First-principles data

compound, case, theory, remark, result
OH-terminated amorphous SiO2 (4.1 OH nm⁻²), "surface O atom (bonded to H and Si, and to Hf of the adsorbate; donating an H bond to O; 0.5 Å below the adsorbate-free surface's top heavy atom) beside intact adsorbed HfF4, at a coverage of 0.69/nm²", r2SCAN ΔSCF on r2SCAN+rVV10 geometries, "its lab check passed, but had no case like this; one small patch, and a learned potential made the glass; the surface is metastable, as it has a lower form", O 1s XPS peak position on a binding-energy scale zeroed at the adsorbate-free surface's vacuum level and calibrated with one measured line 538.71 eV; O 1s binding energy shift relative to the substrate peak 0.51 eV; initial-state component of the O 1s binding energy shift with respect to the substrate line 0.21 eV; O 1s final-state shift vs. the substrate line 0.30 eV
clean monoclinic HfO2(-111) surface, "surface O atom (bonded to 3 Hf, and to Mo of the adsorbate; 0.4 Å below the adsorbate-free surface's top heavy atom) beside reacted MoF6 (split into F5Mo (on Hf and O) and F (on Hf)), at a coverage of 0.76/nm²", PBEsol ΔSCF on r2SCAN+rVV10 geometries, "its lab check passed, but had no case like this; other products may be lower", O 1s XPS peak position on a binding-energy scale zeroed at the adsorbate-free surface's vacuum level and calibrated with one measured line 535.84 eV; O 1s binding energy shift relative to the substrate peak 0.19 eV
hydroxylated α-Al2O3(0001) termination with 15.3 μ-OH/nm², "surface O atom (bonded to H and 2 Al, and to In of the adsorbate; donating 2 H bonds to O; 0.1 Å above the adsorbate-free surface's top heavy atom) beside intact adsorbed InEt3, at a coverage of 0.73/nm²", r2SCAN ΔSCF on r2SCAN+rVV10 geometries, "its lab check passed, but had no case like this", O 1s XPS peak position on a binding-energy scale zeroed at the adsorbate-free surface's vacuum level and calibrated with one measured line 535.80 eV; O 1s binding energy shift relative to the substrate peak 1.56 eV; initial-state component of the O 1s binding energy shift with respect to the substrate line 1.32 eV; O 1s final-state shift vs. the substrate line 0.24 eV